Calculated properties

| compound | symmetry | system | theory | remark | result |
|---|---|---|---|---|---|
| Nb5Mn4Ru | P4/mmm | - | DFT (PBEsol) | - | density of states N(E) averaged over approximately E$_F$ ± 0.4 eV 0.718 states/eV per atom |
| CrMo$_4$Ta$_3$ | P4/mmm, No. 123 | (110) facet, 11.1 Å slab | HSEsol | doubtful: it includes the strain energy of another functional's geometry | surface energy σ 3.2 J m-2 |
| Sn$_3$Ge$_3$S$_4$Te$_2$ | Cm, No. 8 | - | DFT (PBEsol) | - | density ρ 5.585 g/cm^3; average nearest-neighbor distance 2.648 Å; unit-cell edge length a 17.69 Å; unit cell dimension b 4.025 Å; cell length c 8.129 Å; ∠(a, c) of the conventional cell 100.4 degrees |
| Rh$_2$V | - | (100) film, roughly 10 angstroms thick | OFR2 | - | work function Φ 4.4 eV |
| Co3PtPd2 | - | (100) film, about 11 Å thick (on the ordered crystal's own axes), with Cu for the outermost Pd | DFT (PBEsol) | - | net magnetic moment μ 1.0 μB/atom |
| AlCu$_2$Ti | Fm$\bar{3}$m, No. 225 | (110) facet, 8.4 Å slab | DFT (r2SCAN) | - | average nearest-neighbor distance 2.554 Å; film thickness t from the outermost nuclear positions 6.412 Å; minimum nearest-neighbour distance 2.537 Å |
| Fe$_4$TaHf | F$\bar{4}$3m, No. 216 | niobium atom occupying a tantalum lattice site (NbTa), 25% Nb substitution | hybrid DFT (HSE06) | - | density of states N(E) averaged over approximately E$_F$ ± 0.4 eV 0.391 states/eV per atom; spin polarisation of the electronic states near the Fermi level 54.11 %; total spin magnetic moment of the cell 35.76 μ_B; largest on-site spin moment 3.030 μ_B |
| Al$_4$InN$_5$ | Imm2, No. 44 | neutral native aluminum interstitial (Al$_\text{i}$), 50-atom host supercell, chemical potentials taken from the elemental phases | DFT (r2SCAN) | - | defect formation enthalpy ΔH$_f$ 5.4 eV |